Simulation summary

| Formula | Space group | Case | Theory | Volume [Å³/atom] |
|---|---|---|---|---|
| tetragonal Cu₂CoCl₄ | I-42m | - | DFT (PBEsol) | 20.3 |
| orthorhombic V₄Pd | Fmmm | at 4 GPa | DFT (r2SCAN) | 13.3 |